DFT results

r²SCAN predicts that a neutral Si vacancy in orthorhombic Ca5InSi2 (Fmmm) (supercell of 32 atoms) has a largest shift of a host atom of 0.348 Å.

PBEsol predicts that a neutral Ga vacancy (next to 4 Al and 8 Ga) in tetragonal Ga6AlSn (P4/mmm) (supercell of 32 atoms) (remark: doubtful) has a largest shift of a host atom of 0.410 Å.

r²SCAN gives a neutral N interstitial defect in rhombohedral RuPdSi4 (R-3m) (supercell of 24 atoms) a largest shift of a host atom of 0.659 Å.

r²SCAN gives a neutral Mg interstitial in MgHgZnS3 (P3m1) (48-atom cell) a largest shift of a host atom of 3.017 Å.

r2SCAN+D3(BJ) predicts that a neutral Mg antisite on the Al site in trigonal Mg2Al2Se3Te2 (P-3m1) (supercell of 63 atoms) has a largest shift of a host atom of 0.142 Å.

r²SCAN gives a neutral La interstitial in La4RhO7 (C2/m) (36-atom cell) a largest shift of a host atom of 1.819 Å.

r²SCAN predicts that a neutral Cu interstitial in tetragonal BaAg2CuF8 (I-4) (supercell of 24 atoms) has a largest shift of a host atom of 2.041 Å.

r²SCAN predicts that a neutral O interstitial in Na2PdH4 (I4/mmm) (28-atom cell) has a largest shift of a host atom of 1.139 Å.

r²SCAN gives a neutral Si vacancy (site 3 of 5) in triclinic SnSi5C2Ge4 (P1) (supercell of 24 atoms) a largest shift of a host atom of 0.347 Å.

r²SCAN gives a neutral As interstitial in monoclinic Al5As3Se3 (Pm) (supercell of 33 atoms) a largest shift of a host atom of 1.126 Å.

r²SCAN predicts that a neutral Yb vacancy in cubic Laves phase YbFe2 (Fd-3m) (24-atom cell) has a largest shift of a host atom of 0.581 Å.

r²SCAN predicts that a neutral Sn interstitial in cubic CaB12Sn (Fm-3m) (supercell of 56 atoms) has a largest shift of a host atom of 1.270 Å.

r²SCAN gives a neutral Ir interstitial in hexagonal BaIrGa2 (P63/mmc) (supercell of 32 atoms) a largest shift of a host atom of 0.636 Å.

r²SCAN predicts that a neutral Cu interstitial defect in trigonal SnSi11 (P31m) (supercell of 36 atoms) has a largest shift of a host atom of 0.071 Å.

r2SCAN+D3(BJ) predicts that a neutral Cu interstitial defect in monoclinic Ga8Te3Se5 (Cm) (supercell of 32 atoms) has a largest shift of a host atom of 0.140 Å.

r²SCAN gives a neutral Ti vacancy (15-fold site) in Ti3Ni2Si3 (Cmcm) (48-atom cell) a largest shift of a host atom of 0.204 Å.

r²SCAN predicts that a neutral Ga interstitial in GaAl2PSb2 (P3m1) (54-atom cell) has a largest shift of a host atom of 0.093 Å.

r²SCAN predicts that a neutral Rh interstitial in ZrRhAs (F-43m) (24-atom cell) has a largest shift of a host atom of 0.071 Å.

r²SCAN predicts that a neutral Mg interstitial in trigonal Mg2Zr4CN (P-3m1) (supercell of 32 atoms) has a largest shift of a host atom of 0.928 Å.

r²SCAN predicts that a neutral As vacancy in monoclinic Ba2HgAsBi (Cc) (supercell of 30 atoms) has a largest shift of a host atom of 0.502 Å.

r²SCAN gives a neutral Al interstitial in trigonal titanium monoaluminide (P3m1) (supercell of 40 atoms) (remark: doubtful: a label or description may not fit the structure that was computed) a largest shift of a host atom of 2.211 Å.

r²SCAN gives a neutral Cd interstitial in Cd4HgZnS6 (P3m1) (36-atom cell) a largest shift of a host atom of 1.551 Å.

r²SCAN gives a neutral N interstitial in monoclinic Sc3GaAl2N6 (Pm) (supercell of 24 atoms) a largest shift of a host atom of 0.593 Å.

r²SCAN gives a neutral H interstitial defect in monoclinic Sr4BiBr5 (C2/m) (supercell of 30 atoms) a largest shift of a host atom of 1.360 Å.